Computed values

Sn2Ge3C in Imm2 was studied in LDA, where its formation enthalpy equals 0.45 eV/atom.
NbTiC2 in No. 25 (in the WNbC2 lattice) was studied in PBEsol, where its wavenumber of the lowest-lying optical phonon at the Brillouin zone centre (negative if imaginary) equals 58.19 cm-1.
GaNiBa in No. 187 was studied in r²SCAN, where its atomic volume equals 25.2 Å3/atom.
Within r²SCAN, RbHS in No. 63 (+2% biaxial strain parallel to (001)) is found to have an atomic volume of 26.7 Å3/atom.
CoMo4P in No. 97 was studied in optB88-vdW, where its density of states within about 0.2 eV of the Fermi energy equals 0.993 states/eV per atom.
Al5CuNbTi in No. 123 was studied in PET-OMat-S (machine-learned potential), where its formation enthalpy equals -0.28 eV/atom.
InAgAuPd in No. 47 was studied in MS-B86bl, where its density of states within about 0.2 eV of the Fermi energy equals 0.410 states/eV per atom and its avg. Fermi velocity v_F equals 7.500 10⁵ m/s.
PdMg2 in No. 140 was studied in r²SCAN, where its computed bandgap energy equals 0.00 eV.
Within rigid-ion Morse (force field), Ba2SnO4 in Fddd is found to have a G_H of 10.83 GPa, a Young's modulus (Voigt–Reuss–Hill average) of 30.16 GPa, a ν_VRH of 0.392, an isotropic aggregate V_P of 3.428 km s⁻¹, a polycrystalline shear wave velocity of 1.442 km s⁻¹ and a Debye temperature (elastic) of 176.5 K.
MoSnW2S8 in No. 156 was studied in rVV10, where its atomic volume equals 19.6 Å3/atom.
AlAgS2 in No. 156 (-0.5% biaxial strain parallel to (10-10)) was studied in PBEsol, where its strain energy equals 0.535 meV per atom and its mean in-plane stress σ_∥ (positive = tensile) equals -0.903 GPa.
AuLu2Hf in No. 123 was studied in HISS (remark: without LO-TO splitting), where its top zone-centre optical mode equals 109 cm-1.
CdAuSn in F-43m was studied in r²SCAN, where its density of states within about 0.2 eV of the Fermi energy equals 0.302 states/eV per atom, its avg. Fermi velocity v_F equals 11.29 10⁵ m/s, its polarization-averaged intraband plasma energy equals 6.754 eV and its ρ × λ (directional average) equals 13.21 10⁻¹⁶ Ω m².
Bi2IrLiO6 in No. 146 (-1.2% biaxial strain parallel to (11-20)) was studied in PET-OMat-S (machine-learned potential), where its strain energy equals 1.209 meV per atom and its mean in-plane stress σ_∥ (positive = tensile) equals -1.221 GPa.
Within PBEsol, TiCuPtAl in F-43m (remark: without LO-TO splitting) is found to have a top zone-centre optical mode of 286 cm-1.
Mg3BaS4 in No. 194 was studied in PBEsol, where its elastic constant C13 equals 39.19 GPa, its elastic constant C33 equals 134.4 GPa, its elastic constant C44 equals 42.75 GPa, its ν_VRH equals 0.253, its isotropic aggregate V_P equals 5.841 km s⁻¹ and its polycrystalline shear wave velocity equals 3.360 km s⁻¹.